DFT results

Calculations on an O atom (neighbours Zn at 1.92 Å (which has 4 O), Zn at 2.11 Å (5 O), In at 2.12 Å (6 O), In at 2.16 Å (6 O)) in low-density a-InGaZnO4 (ρ = 5.24 g/cm³) (defect-free, quenched sample 2) with HSE06 ΔSCF on r2SCAN geometries (remark: not checked against measurements; a learned potential made the glass) yield a core-electron binding energy shift ΔCEBE of O 1s from the O mean in the defect-free film of -0.46 eV.